compound; space group; case; functional; remark; result
a-In-Zn-O (cation ratio In:Zn = 5:1); -; "O atom (bonded to 4 In; 3.11 Å from the defect) at interstitial H (charge -1; as H on metal; nearest metals In at 1.8 Å, In at 1.9 Å, In at 3.0 Å, In at 3.5 Å and Zn at 3.6 Å)"; LAK on r2SCAN geometries; "such values missed their lab check; a learned potential made the glass; usually not the lowest form at this charge"; ¹⁷O quadrupolar coupling constant C_Q -1.21 MHz
uncoated wurtzite-phase ZnO (10-10); -; ordered monolayer of C6H6O (R-OH → RO* + H*, R = phenyl, H* on a surface anion), 2.39 molecules/nm², 2 per cell; rev-vdW-DF2; not checked against measurements; "monolayer formation energy per molecule from the uncoated substrate and the vapor (negative values favorable) -2.08 eV; grafting energy per unit area from the vapour onto the ungrafted surface (negative = favourable) -5.0 eV/nm²"
SiO₂/Si(001) (model 3); -; "Si atom (bonded to 2 O at 1.64 Å, 1 N at 1.68 Å and 1 Si at 2.29 Å; bonded to the added N; 0.6 Å into the Si from the interface) at a regular Si-Si bond with added NH (charge 0; 1.2 Å into the Si from the interface) in a stack"; HSE06 hybrid DFT; one small model of the interface; Si IAO charge (ground state) 1.38 e
orthorhombic (Pca2_1) HfO₂(001) ferroelectric capacitor with Mo(110) electrodes at zero bias; -; 8 cation planes thick, bcc Mo strained to fit the film, abrupt single-domain model, polarization counted from cubic fluorite, with 1 O removed for each outermost cation at its top interface, polarized away from the top interface; PBEsol with a finer k-mesh on r2SCAN+rVV10 geometries; the same calculation in HSE06 missed its lab check; "electron barrier height for polarization directed away from the interface 1.43 eV; Schottky barrier for electrons ΦBn (P toward the contact) 2.10 eV; hole Schottky barrier height with polarization pointing away from the interface 3.00 eV; φBp at the interface where P points from the film into the electrode 2.32 eV"
gaseous Ir(acac)3; -; name: tris(acetylacetonato)iridium; binary-encounter-Bethe (BEB) theory on G0W0 levels//ωB97X-D3(BJ); not checked against measurements; "total electron impact ionisation cross-section at 50 eV 54.0 Å²; total electron impact ionisation cross-section at 70 eV 57.5 Å²; total electron impact ionisation cross-section at 100 eV 56.5 Å²; total electron impact ionisation cross-section at 200 eV 45.6 Å²; total electron impact ionisation cross-section at 500 eV 27.2 Å²; total electron impact ionisation cross-section at 1000 eV 16.6 Å²"
Br abstraction from adsorbed Al(CH₃CH(CH₂)CH₃)2Br, yielding Al(CH₃CH(CH₂)CH₃)2* + Br*, on the Al-terminated (110) surface of D023 ZrAl₃; -; -; rev-vdW-DF2; a lower path, on which other bonds change too, may exist; "d(Al–Br) at the transition state for the bond being cleaved 2.94 Å; transition-state imaginary-mode wavenumber with immobile slab atoms, sign dropped 22 cm⁻¹; transition-state net Bader charge of the adsorbate -0.93 e; zero-point vibrational energy correction to the forward reaction barrier -0.01 eV"
reduced-density amorphous InGaZnO₄ (ρ = 4.75 g cm⁻³); -; "H atom (of a hydroxyl; nearest O at 0.972 and 2.32 Å; its O has Ga at 2.05 Å (which has 5 O), Zn at 2.15 Å (4 O), In at 2.33 Å (5 O)) at interstitial H (charge +1; as a hydroxyl; nearest metals Ga at 2.4 Å, Zn at 2.6 Å, In at 2.7 Å, Ga at 3.2 Å and Zn at 3.3 Å)"; r2SCAN meta-GGA; "such values missed their lab check, which had only other elements; a learned potential made the glass; includes a lasting rearrangement of the glass"; "C_Q (e²qQ/h) of ²H 0.282 MHz; η (EFG) 0.03"
short-circuited metal-insulator-metal stack (metal: Pt(111), insulator: wurtzite AlN(0001)); -; 8 cation planes thick, fcc Pt strained to fit the film, single domain, with 1/3 O added for each outermost cation at its top interface; PBEsol on r2SCAN+rVV10 geometries; "not checked against measurements; an electrode reconstructed; an interface reacted"; "change in mean electron barrier of both interfaces on polarization reversal (Pup − P_down) -0.55 eV; net energy change on reversing the polarization from down to up 0.44 J/m^2"
HfSiO4; I41/amd; vanadium (V, which isn't a vacancy) on Hf's site, in its lowest form at each charge; HSE06 hybrid DFT; not checked against measurements; relaxation volume of the defect with charge 0 -7.7 Å³
aqueous half-reaction [Cu(NH3)5(H2O)]³⁺ + e⁻ ⇌ [Cu(NH3)5]²⁺ + H2O; -; -; r2SCAN-D4/SMD//B3LYP-D4 with 12 explicit outer waters; the method's mean absolute error on like measurements is 0.30 V; standard electrode potential vs SHE 1.33 V
SnF₄(001) slab; -; reaction Sn* + 4 F* + 2 CH3SH(g) → Sn vacancy + SnF2(SCH3)2(g) + 2 HF(g) at a top Sn atom (originally bonded to 6 F), periodic surface cell, 1.65 nm² in area; ωB97M-V//r2SCAN+rVV10; r2SCAN+rVV10 missed its lab check on which materials etch; ΔE_overall per atom removed 3.74 eV
amorphous In-Ga-Zn-O (In:Ga:Zn = 10:1:1); -; "Ga atom (bonded to 4 O; 2.57 Å from the defect) at interstitial H (charge -1; as H on metal; nearest metals In at 1.9 Å, In at 2.1 Å, Ga at 2.3 Å, Ga at 2.6 Å and In at 2.8 Å)"; r2SCAN meta-GGA; "such values missed their lab check; a learned potential made the glass; usually not the lowest form at this charge"; "⁷¹Ga QCC (C_Q) 17.0 MHz; η (EFG) 0.50"
O vacancy near the o-HfO₂(100)/a-Al₂O₃ interface; -; 3.9 Å into the amorphous Al2O3 from interface 2, at a site bonded to 3 Al, Fermi level at the VBM of orthorhombic HfO2, against O2 molecules; HISS; "one site in one model; not checked against measurements"; "defect formation energy E_f for q = +1 2.68 eV; defect formation energy E_f for q = 0 6.91 eV"
Mo; Im-3m, #229; F_Mo–N_i pair (with F off-center), pair at 2.51 Å in a cell of 108 lattice sites, no bridging host atoms, 5 Mo in the first shell of F, 5 in that of N; r2SCAN meta-GGA; -; closest N-Mo contact 2.02 Å
amorphous In-Ga-Zn-O (In:Ga:Zn = 2:3:1); -; "O atom (bonded to 1 In and 2 Ga; 3.92 Å from the defect) at interstitial H (charge -1; as H on metal; nearest metals In at 1.9 Å, In at 1.9 Å, In at 2.8 Å, Ga at 3.0 Å and Ga at 3.1 Å)"; HSE06 on r2SCAN geometries; "such values missed their lab check; a learned potential made the glass; usually not the lowest form at this charge; includes a lasting rearrangement of the glass"; ¹⁷O quadrupolar coupling constant C_Q 5.81 MHz
W substituting for Co at the coincidence interface of Si-terminated CoSi₂(111) with Ta-terminated WC-type TaN(0001); -; one solute per 0.86 nm² of interface, lattice-matched at 7:12 surface cells with a 10.9° twist, mismatch strain of -2.2% and -2.2% taken up by TaN; GGA-PBEsol; "the same calculation in r2SCAN missed its lab check; an idealized interface, with no sites tried inside the TaN; the conductor would break within itself first"; change in Griffith work of interfacial separation per solute atom (Rice-Wang, negative if embrittling), solute on the CoSi₂ fracture surface 1.12 eV
an S vacancy with added Cl near the interface of amorphous SiO2 on monolayer MoS2; -; 1.5 Å into the monolayer MoS2 from interface 1; HSE06+D3(BJ); "one site in one model; this method missed its lab check"; isotropic part of the 95Mo hyperfine tensor at the atom with the largest spin, charge state -1 40.4 MHz
CH₄ on the Si/Ti-terminated (0001) surface of Ti₅Si₃; -; -; rev-vdW-DF2; "this method missed its lab check on binding energies; the program warned about an electronic state"; "adsorption free energy in the harmonic approximation at 200 °C and 10 Pa 0.70 eV; adsorption free energy in the harmonic approximation at 300 °C and 10 Pa 0.89 eV; adsorption free energy in the harmonic approximation at 400 °C and 10 Pa 1.07 eV"
V_Ge center in the near-interface region of SiO₂-on-Si₀.₇₅Ge₀.₂₅(110) with Si₀.₇₅Ge₀.₂₅ strained in plane to Si; -; 2.8 Å from interface 1 on the Si₀.₇₅Ge₀.₂₅ side, site with 4 Si neighbors; HISS; "one site in one model; a nearby site is lower; a lower state of another sort isn't counted; includes a wider rearrangement of the stack; not converged with the cell's size; the same calculation in HSE06 missed its lab check"; "effective correlation energy U (negative for negative-U behavior), charge state 0 1.20 eV; effective correlation energy U (negative for negative-U behavior), charge state -1 0.39 eV"
Cp2Ni/N₂H₄ thermal ALD process for Ni on a Ni(111) surface; -; doses: 10 Pa for 2 s then 100 Pa for 10 s, with 5 s purges; a mean-field microkinetic model on rev-vdW-DF2 (worse than guessing on published processes); "this model missed its lab check; the model has no sink for the precursor's carbon, so any that stays limits growth; saturation is unsure, as dense layers rebuild the surface; rests on which adsorbates are assumed to crowd each other; the precursor may go on decomposing, so the real window may end far lower; the film may be impure"; ALD window start temperature (temperature scan 50 to 400 °C) 300 °C
a-In-Ga-O (cation ratio In:Ga = 1:2); -; "In atom (bonded to 5 O; 3.75 Å from the defect) at an O vacancy holding one H (charge -1; as H on metal; the missing O was bonded to 3 In and 1 Ga; nearest metals Ga at 1.8 Å, In at 2.2 Å, In at 2.4 Å, In at 2.7 Å and Ga at 2.8 Å)"; r2SCAN meta-GGA; "such values missed their lab check, which had only other elements; a learned potential made the glass; metals trap two of the electrons, and in HSE06 such forms are almost never as stable as charge +1; includes a lasting rearrangement of the glass"; "QCC C_Q for In-115 209 MHz; η (EFG) 0.57"
a-In-Zn-O (cation ratio In:Zn = 1:2); -; "Zn atom (bonded to 5 O; 3.35 Å from the defect) at an O vacancy holding one H (charge -1; as H on metal; the missing O was bonded to 3 Zn; nearest metals Zn at 1.7 Å, Zn at 1.7 Å, Zn at 2.8 Å, Zn at 3.1 Å and In at 3.1 Å)"; r2SCAN meta-GGA; "such values missed their lab check; a learned potential made the glass; it may ionize in a larger cell; metals trap two of the electrons, and in HSE06 such forms are almost never as stable as charge +1; includes a lasting rearrangement of the glass"; "⁶⁷Zn quadrupole coupling C_Q (eQV_zz/h) 14.3 MHz; η (EFG) 0.72"
TiTaN2; I41/amd; Nb on Ta's site, an ordered alloy; r2SCAN meta-GGA; not checked against measurements; solution energy of Nb relative to bulk Nb and bulk Ta -0.30 eV
tetragonal (P42/nmc) ZrO₂:Gd with Gd at a cation-site fraction of 12.5% and compensating V_O at an O-site fraction of 3.12%; -; εxx = εyy = +2% referred to the polar phase's (001) plane, this phase's own lowest-energy orientation, one SQS realization, Zr₂₈Gd₄O₆₂; r2SCAN+rVV10; "this method missed its lab check; a more distorted form of the stress-free polar phase is lower; the tetragonal cell is distorted, and is tetragonal only on average"; energy difference from the polar Pca2_1 film, E − E_film(Pca2_1) -22.2 meV per formula unit